With r2SCAN-D4//ωB97X-D3(BJ), we obtain for the gas-phase formation of Ti(CH3O)2I2 and HI from Ti(CH3O)I3 and CH3OH by protonolysis (remark: the same calculation in ωB97M-V missed its lab check on activation energies) a H(TS) − H(separated reactants) at 298 K on the singlet (S = 0) surface of -2.4 kJ mol⁻¹.
With ωB97M-V//ωB97X-D3(BJ), we obtain for gas-phase ligand exchange between BBr3 and SiH2I2 to form BBr2I and SiH2BrI (remark: not checked against measurements) a H(TS) − H(separated reactants) at 298 K on the singlet (S = 0) surface of 111.3 kJ mol⁻¹.
With PW6B95-D3(BJ)//ωB97X-D3(BJ), we obtain for the gas-phase formation of W(NH2)4F2 and HF from W(NH2)3F3 and NH3 by protonolysis (remark: the same calculation in ωB97M-V missed its lab check on activation energies; the saddle lies below the separated products) a H(TS) − H(separated reactants) at 298 K on the singlet (S = 0) surface of 83.4 kJ mol⁻¹.
Calculations on the gas-phase formation of Ti(CH3)(NH2)2Cl and HCl from Ti(CH3)(NH2)Cl2 and NH3 by protonolysis with PW6B95-D3(BJ)//ωB97X-D3(BJ) (remark: the same calculation in ωB97M-V missed its lab check on activation energies; the saddle lies below the separated products) yield a H(TS) − H(separated reactants) at 298 K on the singlet (S = 0) surface of 64.4 kJ mol⁻¹.